Computed values

Within HISS, a (110)-oriented BaPtPdAl₂ surface (Cmme, #67) (6.7 Å thick) (remark: doubtful) is found to have a mean density of states in a window of roughly ±0.2 eV centred on EF of 0.404 states/eV per atom.

a (101)-oriented Ca₂Rh surface (I4/mcm, #140) (11.5 Å thick) was studied in PBEsol, where its mean density of states in a window of roughly ±0.2 eV centred on EF equals 0.627 states/eV per atom.

a (001)-oriented Pd₈AuIn₂ surface (C2/m, #12) (6.0 Å thick) was studied in r2SCAN+SOC, where its mean density of states in a window of roughly ±0.2 eV centred on EF equals 0.718 states/eV per atom.

Hf₆PdGa₂ (P6̄2m, #189) was studied in HSE06, where its mean density of states in a window of roughly ±0.2 eV centred on EF equals 0.574 states/eV per atom.

Within PBEsol, a (110)-oriented Ta₃Ru₄Al surface (P4/mmm, #123) (8.6 Å thick) is found to have a mean density of states in a window of roughly ±0.2 eV centred on EF of 0.663 states/eV per atom.

a (100)-oriented V₅Cr surface (Cmmm, #65) (10.4 Å thick) was studied in r2SCAN+rVV10, where its mean density of states in a window of roughly ±0.2 eV centred on EF equals 1.413 states/eV per atom.

a (010)-oriented CoCuInBi surface (Pmc2₁, #26) (16.4 Å thick) was studied in HSE06, where its mean density of states in a window of roughly ±0.2 eV centred on EF equals 0.468 states/eV per atom.

Within PBEsol, the (10-10) surface of Mg3Y3Pt2Al (P-62m) (12.9 Å film) (remark: doubtful) is found to have a mean density of states in a window of roughly ±0.2 eV centred on EF of 0.774 states/eV per atom.

The (11-20) surface of BaPdAgZn (R3m) (6.7 Å film) was studied in rev-vdW-DF2, where its mean density of states in a window of roughly ±0.2 eV centred on EF equals 0.384 states/eV per atom.

a (110)-oriented Mg₄ZnSn₃ surface (P4/mmm, #123) (4.5 Å thick) was studied in r2SCAN (remark: doubtful), where its mean density of states in a window of roughly ±0.2 eV centred on EF equals 0.431 states/eV per atom.

Within r2SCAN+D3(BJ), a (001)-oriented CeO surface (Fm3̄m, #225) (7.4 Å thick) is found to have a mean density of states in a window of roughly ±0.2 eV centred on EF of 1.996 states/eV per atom.

Within HSE06, a (110)-oriented MgScNiCu surface (F4̄3m, #216) (6.6 Å thick) is found to have a mean density of states in a window of roughly ±0.2 eV centred on EF of 0.613 states/eV per atom.

Within PBEsol, a (100)-oriented Co₂PtPd surface (P4/nmm, #129) (4.0 Å thick) is found to have a mean density of states in a window of roughly ±0.2 eV centred on EF of 1.259 states/eV per atom, a spin polarisation near the Fermi level of -67.39 % and a largest atomic spin magnetic moment of 2.124 μB.

Within PBEsol, Ta₃W₄Cr (P4/mmm, #123) is found to have a mean density of states in a window of roughly ±0.2 eV centred on EF of 0.478 states/eV per atom, an arithmetic mean of the Voigt and Reuss shear moduli of 105.1 GPa, an aggregate Young's modulus Y (VRH) of 279.3 GPa, a single-crystal elastic constant C11 of 436.4 GPa, a single-crystal elastic constant C12 of 194.2 GPa and a single-crystal elastic constant C13 of 183.2 GPa.

Sc₄PtNi₂Au (R3̄m, #166) was studied in PBEsol, where its mean density of states in a window of roughly ±0.2 eV centred on EF equals 0.672 states/eV per atom, its arithmetic mean of the Voigt and Reuss shear moduli equals 44.00 GPa, its aggregate Young's modulus Y (VRH) equals 118.3 GPa, its single-crystal elastic constant C11 equals 188.2 GPa, its single-crystal elastic constant C12 equals 99.60 GPa and its single-crystal elastic constant C13 equals 95.58 GPa.

a (110)-oriented Hf₂ZrTaSi₂ surface (Fmm2, #42) (4.5 Å thick) was studied in PBEsol, where its mean density of states in a window of roughly ±0.2 eV centred on EF equals 0.928 states/eV per atom.

Within PBEsol, a (001)-oriented AgCu₃ surface (P4/nmm, #129) (13.7 Å thick) is found to have a mean density of states in a window of roughly ±0.2 eV centred on EF of 0.289 states/eV per atom.

Within r2SCAN, Cr2C (R-3m) is found to have a mean density of states in a window of roughly ±0.2 eV centred on EF of 0.797 states/eV per atom and an average vF of 3.237 10⁵ m/s.

a (100)-oriented SrMg₂Ag₄ surface (I4/mmm, #139) (10.7 Å thick) was studied in BLYP (remark: doubtful), where its mean density of states in a window of roughly ±0.2 eV centred on EF equals 0.426 states/eV per atom.

TaPt5 (Cmmm) was studied in PBEsol, where its mean density of states in a window of roughly ±0.2 eV centred on EF equals 0.730 states/eV per atom.

Mg6AuBi2 (P-62m) was studied in HISS, where its mean density of states in a window of roughly ±0.2 eV centred on EF equals 0.140 states/eV per atom.

The (100) surface of SrAu2Zn2 (P4/nmm) (4.5 Å film) was studied in PBEsol (remark: doubtful: the k-mesh, or the interpolation on it, may be too coarse), where its mean density of states in a window of roughly ±0.2 eV centred on EF equals 0.373 states/eV per atom.

Within HSE06, a (110)-oriented HfAlC₂ surface (P4/mmm, #123) (11.3 Å thick) is found to have a mean density of states in a window of roughly ±0.2 eV centred on EF of 0.490 states/eV per atom.

A thin (100)-oriented layer of HfNbPd (≈8-Å-thick layer, indices in the ordered crystal's lattice basis) was studied in r2SCAN, where its mean density of states in a window of roughly ±0.2 eV centred on EF equals 0.800 states/eV per atom.